Calculated properties

At the LDA level, parallel CdI2-type ZnBr2-on-SnS2 bilayer, AbC AbC stacked (sites labeled bottom to top, uppercase for anions and lowercase for cations, strained to the same lattice parameter) (remark: not checked against measurements) shows a VB edge position relative to E_vac on the upper side of -6.746 eV and a CBM energy referenced to the top-surface vacuum level of -5.242 eV.
At the rev-vdW-DF2 with spin-orbit coupling level, a 5-layer stack of InSe in AbbA CaaC AbbA BccB CaaC stacking (registry given bottom first, anions in caps) (remark: not checked against measurements) shows a VB maximum position w.r.t. the vacuum above the slab (at 0.12 of the Γ→K segment) of -5.564 eV, a share of the VBM partial charge density in layer 1 from the bottom of 11 %, a share of the VBM partial charge density in layer 2 from the bottom of 23 %, a share of the VBM partial charge density in layer 3 from the bottom of 30 %, a share of the VBM partial charge density in layer 4 from the bottom of 24 % and a share of the VBM partial charge density in layer 5 from the bottom of 12 %.